Computed values

According to HSE06, a substitutional Al impurity at the Hf site in monoclinic hafnium(IV) oxide in P2₁/c (charge +1, spin 1, about C1 symmetry, nucleus: Hf with 7 O at 2.01 to 2.29 Å, 4.08 Å from the atom with the most spin) (remark: a lower, rearranged state exists; the isotropic part lacks core polarization) has an isotropic ¹⁷⁷Hf hyperfine coupling a of -10.1 MHz and an axial ¹⁷⁷Hf hyperfine coupling b (A∥ = a + 2b) of 0.31 MHz.